Computed values

r2SCAN+SOC gives orthorhombic intermetallic V11Pt (space group #71) (remark: doubtful: it includes the strain energy of another functional's geometry) a formation energy of -0.2 eV/atom.

rev-vdW-DF2 gives monoclinic titanium tin selenide TiSn2Se6 (space group #12) a formation energy of -0.6 eV/atom.

MS0 predicts that orthorhombic perovskite yttrium indium oxide (remark: doubtful: it includes the strain energy of another functional's geometry) has a formation energy of -2.7 eV/atom.

PBEsol predicts that Pt6CoAl2 (space group Fmmm) has a formation energy of -0.6 eV/atom.

TPSS predicts that orthorhombic intermetallic Ta4ReMo2Ir (space group #47) (remark: doubtful: it includes the strain energy of another functional's geometry) has a formation energy of -0.4 eV/atom.

LDA gives monoclinic CoTeI (space group #11) (remark: doubtful: it includes the strain energy of another functional's geometry) a formation energy of -0.3 eV/atom.

HSE06+D3(BJ) gives monoclinic hafnium zirconium tin sulfide Hf2Zr2SnS10 (space group #12) (remark: doubtful: it includes the strain energy of another functional's geometry) a formation energy of -1.6 eV/atom.

r2SCAN gives monoclinic zinc nitride ZnN6 (space group #5) a formation energy of 0.4 eV/atom. Measurements on ZnN6 (phase not stated) find a formation enthalpy of 52 kcal/mol (298.15 K).

TM gives tetragonal intermetallic ScMnPt2 (space group #139) (remark: doubtful: it includes the strain energy of another functional's geometry) a formation energy of -0.8 eV/atom.

PET-MAD-S 1.6 (machine-learned potential) predicts that Ti5NbRu6 (space group Immm) has a formation energy of -0.8 eV/atom.

HSE06 predicts that hexagonal yttrium palladium aluminum silicide Y3PdAl3Si2 (space group #189) (remark: doubtful: it includes the strain energy of another functional's geometry) has a formation energy of -0.9 eV/atom.

PET-OMat-S (machine-learned potential) predicts that orthorhombic ZnSnCSe (space group #24) has a formation energy of 0.3 eV/atom.

TM gives Y2Pt2Sn (space group P4/mbm) (remark: doubtful: it includes the strain energy of another functional's geometry) a formation energy of -1.1 eV/atom.

BLYP predicts that orthorhombic potassium gold zirconium telluride K2Au2ZrTe4 (space group #21) has a formation energy of -0.8 eV/atom.

rev-vdW-DF2 predicts that orthorhombic gold aluminum gallium sulfide Au2AlGaS4 (space group #23) has a formation energy of -0.7 eV/atom.

r2SCAN predicts that orthorhombic chromium molybdenum arsenide CrMoAs2 (space group #26) has a formation energy of -0.1 eV/atom.

rVV10 gives rhombohedral Sn2Te2Se (space group #166) a formation energy of -0.3 eV/atom.

SCAN gives Ta6PdPt (space group Pm-3) a formation energy of -0.4 eV/atom.

SevenNet-l3i5 (machine-learned potential) gives CsNaHgTe2 (space group I-4m2) a formation energy of -0.7 eV/atom.

HSE06 gives SrAl2As2 (space group P63/mmc) (remark: doubtful: it includes the strain energy of another functional's geometry) a formation energy of -0.8 eV/atom.

r2SCAN predicts that Pb6S2Te3Se (space group C2) has a formation energy of -0.6 eV/atom.

PBEsol gives monoclinic intermetallic Hf3ZrIr4Ni4 (space group #8) a formation energy of -0.6 eV/atom.

PBEsol gives monoclinic cadmium copper bismuth sulfide CdCuBi4S8 (space group #12) a formation energy of -0.4 eV/atom.

PBEsol gives orthorhombic Al3B2As5 (space group #44) a formation energy of -0.1 eV/atom.